Relaxed structures from a DFT study of Au on Ge's site in Ge (Fd-3m); at the measured lattice

They can include metastable forms, forms that only their symmetry keeps from distorting, and reference structures, such as a clean host or a free molecule. Many lattices were held, and may come from another functional. Learned potentials proposed many of the starting structures, and made any amorphous part.

A supercell with the defect (1 Au and 215 Ge atoms, charge -1), relaxed in r2SCAN:
216
Lattice="-16.9712 0.0001 0 -0.0001 16.9732 0 0 0 -16.9735" pbc="T T T"
Ge -16.22 12.065 -16.422
Ge -16.269 0.71 -16.269
Ge -10.601 0.713 -16.262
Ge -4.956 0.716 -16.261
Ge -13.436 3.532 -16.262
Ge -7.792 3.522 -16.261
Ge -2.124 3.539 -16.261
Ge -4.995 6.32 -16.256
Ge -16.261 6.366 -16.256
Ge -10.597 6.358 -16.261
Ge -13.421 9.173 -16.268
Ge -7.776 9.192 -16.261
Ge -2.152 9.162 -16.343
Ge -10.604 12.018 -16.268
Ge -4.949 12.025 -16.257
Ge -13.4 14.887 -16.269
Ge -7.783 14.851 -16.262
Ge -2.143 14.865 -16.268
Ge -0.759 7.777 -14.886
Ge -14.891 10.612 -14.935
Ge -3.538 10.557 -14.887
Ge -12.023 13.435 -14.86
Ge -0.704 13.394 -14.936
Ge -14.852 16.264 -14.861
Ge -12.026 2.116 -14.849
Ge -6.368 2.124 -14.842
Ge -0.707 2.125 -14.848
Ge -14.855 4.944 -14.847
Ge -9.19 4.946 -14.842
Ge -3.545 4.943 -14.842
Ge -12.006 7.778 -14.843
Ge -6.372 7.77 -14.842
Ge -9.189 10.608 -14.847
Ge -6.371 13.431 -14.848
Ge -9.198 16.261 -14.849
Ge -3.537 16.281 -14.843
Ge -16.29 9.193 -13.49
Ge -13.459 12.009 -13.473
Ge -2.123 11.996 -13.49
Ge -16.277 14.826 -13.475
Ge -13.443 0.703 -13.431
Ge -7.78 0.7 -13.434
Ge -2.124 0.717 -13.424
Ge -16.266 3.531 -13.423
Ge -10.615 3.534 -13.434
Ge -4.952 3.53 -13.422
Ge -2.115 6.349 -13.436
Ge -13.44 6.365 -13.439
Ge -7.784 6.362 -13.422
Ge -10.597 9.191 -13.424
Ge -4.965 9.201 -13.436
Ge -7.783 12.021 -13.423
Ge -10.611 14.845 -13.431
Ge -4.949 14.847 -13.44
Ge -14.866 7.795 -12.052
Ge -3.52 13.42 -12.052
Ge -14.854 2.114 -12.014
Ge -9.194 2.12 -12.025
Ge -3.536 2.126 -12.004
Ge -0.715 4.943 -12.011
Ge -12.027 4.952 -12.022
Ge -6.358 4.956 -12.012
Ge -9.188 7.779 -12.004
Ge -3.535 7.78 -12.04
Ge -12.035 10.607 -12.037
Ge -6.371 10.601 -12.012
Ge -0.709 10.606 -12.05
Ge -14.862 13.424 -12.047
Ge -9.2 13.433 -12.014
Ge -12.028 16.259 -12.024
Ge -6.362 16.26 -12.022
Ge -0.709 16.252 -12.038
Ge -16.266 0.691 -10.607
Ge -10.61 0.704 -10.61
Ge -4.95 0.7 -10.601
Ge -13.441 3.538 -10.604
Ge -7.779 3.535 -10.607
Ge -2.121 3.539 -10.591
Ge -16.27 6.377 -10.618
Ge -10.614 6.364 -10.601
Ge -4.94 6.375 -10.603
Ge -13.451 9.195 -10.618
Ge -7.775 9.194 -10.591
Ge -2.121 9.195 -10.623
Ge -16.274 12.013 -10.619
Ge -10.623 12.021 -10.607
Ge -4.938 12.017 -10.619
Ge -13.448 14.839 -10.622
Ge -7.777 14.847 -10.604
Ge -2.12 14.836 -10.618
Ge -12.023 2.121 -9.197
Ge -6.363 2.124 -9.193
Ge -0.709 2.12 -9.195
Ge -14.854 4.966 -9.202
Ge -9.191 4.952 -9.193
Ge -3.53 4.965 -9.182
Ge -12.034 7.784 -9.2
Ge -6.35 7.785 -9.182
Ge -0.706 7.792 -9.194
Ge -14.859 10.608 -9.194
Ge -9.194 10.606 -9.195
Ge -3.523 10.609 -9.194
Ge -12.04 13.431 -9.195
Ge -6.349 13.433 -9.203
Ge -0.707 13.428 -9.194
Ge -14.856 16.247 -9.195
Ge -9.193 16.265 -9.197
Ge -3.531 16.254 -9.2
Ge -13.44 0.698 -7.792
Ge -7.779 0.707 -7.779
Ge -2.12 0.706 -7.791
Ge -16.264 3.55 -7.784
Ge -10.607 3.536 -7.779
Ge -4.948 3.544 -7.779
Ge -13.445 6.373 -7.775
Ge -7.771 6.367 -7.779
Ge -2.117 6.382 -7.761
Ge -16.269 9.198 -7.763
Ge -10.608 9.195 -7.791
Ge -4.933 9.198 -7.762
Ge -13.449 12.019 -7.768
Ge -7.766 12.023 -7.785
Ge -2.117 12.017 -7.763
Ge -16.268 14.838 -7.768
Ge -10.617 14.848 -7.792
Ge -4.942 14.843 -7.775
Ge -14.849 2.125 -6.384
Ge -9.19 2.124 -6.365
Ge -3.532 2.126 -6.377
Ge -12.021 4.957 -6.372
Ge -6.355 4.96 -6.362
Ge -0.701 4.966 -6.353
Ge -9.189 7.783 -6.377
Ge -12.011 10.605 -6.376
Ge -6.35 10.613 -6.354
Ge -9.19 13.438 -6.384
Ge -12.026 16.262 -6.373
Ge -6.358 16.266 -6.372
Ge -0.711 16.276 -6.376
Ge -14.85 7.787 -6.348
Ge -3.512 7.803 -6.324
Ge -0.703 10.613 -6.337
Ge -14.868 13.419 -6.336
Ge -3.529 13.437 -6.349
Ge -16.264 0.716 -4.965
Ge -10.611 0.704 -4.958
Ge -4.948 0.717 -4.959
Ge -13.435 3.532 -4.965
Ge -7.773 3.542 -4.952
Ge -2.121 3.54 -4.953
Ge -10.598 6.367 -4.959
Ge -13.421 9.203 -4.951
Ge -7.775 9.194 -4.954
Ge -10.598 12.023 -4.965
Ge -13.439 14.849 -4.951
Ge -7.784 14.853 -4.966
Ge -2.113 14.867 -4.952
Ge -16.268 6.387 -4.915
Ge -4.942 6.373 -4.94
Ge -2.098 9.219 -4.879
Ge -16.277 12.011 -4.889
Ge -4.931 12.019 -4.917
Ge -12.017 2.128 -3.546
Ge -6.359 2.128 -3.541
Ge -0.706 2.125 -3.542
Ge -14.841 4.942 -3.541
Ge -9.187 4.956 -3.541
Ge -3.524 4.957 -3.531
Ge -12.012 7.773 -3.544
Ge -6.358 7.791 -3.531
Ge -0.666 7.825 -3.451
Ge -14.844 10.57 -3.503
Ge -9.19 10.61 -3.542
Ge -3.493 10.65 -3.453
Ge -12.005 13.439 -3.548
Ge -6.374 13.447 -3.542
Ge -0.747 13.443 -3.504
Ge -14.848 16.282 -3.548
Ge -9.187 16.271 -3.546
Ge -3.542 16.276 -3.545
Ge -13.431 0.715 -2.129
Ge -7.792 0.725 -2.126
Ge -2.125 0.711 -2.125
Ge -16.266 3.537 -2.121
Ge -10.589 3.523 -2.126
Ge -4.949 3.541 -2.12
Ge -13.377 6.305 -2.128
Ge -7.774 6.365 -2.12
Ge -2.124 6.376 -2.105
Ge -10.603 9.19 -2.125
Ge -4.939 9.191 -2.106
Ge -13.419 12.027 -2.14
Ge -7.778 12.021 -2.121
Ge -16.26 14.867 -2.14
Ge -10.599 14.856 -2.129
Ge -5.01 14.91 -2.129
Ge -16.16 9.18 -1.982
Ge -2.137 12.126 -1.983
Ge -14.848 2.123 -0.71
Ge -9.196 2.119 -0.705
Ge -3.535 2.126 -0.706
Ge -11.984 4.917 -0.702
Ge -6.39 4.925 -0.704
Ge -0.704 4.954 -0.703
Ge -14.766 7.691 -0.709
Ge -3.592 7.723 -0.678
Ge -9.188 7.78 -0.706
Ge -12.019 10.607 -0.713
Ge -6.361 10.612 -0.703
Au -0.729 10.587 -0.732
Ge -9.191 13.439 -0.71
Ge -14.786 13.501 -0.742
Ge -3.624 13.521 -0.71
Ge -12 16.287 -0.716
Ge -6.398 16.303 -0.703
Ge -0.709 16.268 -0.713
